DFT results

formula	space group	case	method	remark	result
Sr2HfBiO6	C2/m, monoclinic	-	r2SCAN	-	mean separation ⟨d⟩ between strontium and its 5 closest neighbors 2.586 Å
Ag7In3	C2/m	(100) surface, 21.9 Å film	HSE06	-	N(E) within ~0.2 eV of E_F 0.259 states/eV per atom
UPdSn	P63/mmc, hexagonal	neutral point defect Vac_U, 36-atom simulation cell, with respect to the elemental phases	r2SCAN	-	ΔE_f 1.1 eV
Mg2Cd2S3Se	P3m1	-	r2SCAN	-	unit-cell edge length a 4.135 Å; cell length c 13.44 Å
CrGeO4	I41md, tetragonal	(110) slab, 4.4 Å thin film	PBEsol+DMFT	-	maximum dynamically screened moment of a d shell in the paramagnetic state 1.965 Bohr magnetons; largest equal-time local magnetic moment of any d shell 2.333 Bohr magnetons
Hf3Ti2NbCoSb2	Amm2, orthorhombic	-	LDA	-	ΔH_f -0.5 eV per atom
Pt4Ni3PdAu4Ga4	I4mm	-	LDA	doubtful: it includes the strain energy of another functional's geometry	enthalpy of mixing ΔH_mix from the P4mm end members PtPdAuGa and PtNiAuGa 11.60 meV per atom
BeZn2Te3	-	(100)-oriented film, ~8 Å slab cut parallel to the {110} planes of the cubic parent structure	HISS	-	calculated electronic band gap 3.0 eV
RhAsS	P213, cubic	-	PBEsol	-	ΔH_f -0.7 eV per atom
Cu4AlGa3Se2Te6	P1, triclinic	-	MACE-MPA-0 (machine-learned potential)	-	shear modulus (VRH average) 21.49 GPa; polycrystalline Young's modulus (Hill) 56.03 GPa; maximum zone-centre phonon frequency ω_max of the modelled cell 306.1 cm⁻¹; enthalpy of mixing ΔH_mix from the Cm end members Cu2Ga2SeTe3 and Cu2Al2SeTe3 -0.923 meV per atom; Poisson's ratio (Voigt–Reuss–Hill average) 0.303; longitudinal wave velocity of the polycrystalline aggregate 3.737 km/s
Zr4Ru	R-3m, rhombohedral	-	HSE06	-	calculated electronic band gap 0.0 eV
Pt2GeSn	Pmmn	(100) surface, 6.0 Å film	MS-B86bl	doubtful: it includes the strain energy of another functional's geometry	specific surface energy 1.1 J m⁻²
GaTeSiAs	P3m1	-	HSE06+D3	-	mean atomic volume 27 Å³ per atom
Y2ScAs2	P4/mbm, tetragonal	neutral point defect Vac_Y, 30-atom simulation cell, with respect to the elemental phases	r2SCAN	-	ΔE_f 2.2 eV
VPt8	I4/mmm, tetragonal	-	AM05	-	calculated electronic band gap 0.0 eV
Ag3Cu2Al	P3m1	neutral Al-on-Cu antisite (site 2 of 2), 24-atom cell	PBEsol	-	N(E) within ~0.4 eV of E_F 0.300 states/eV per atom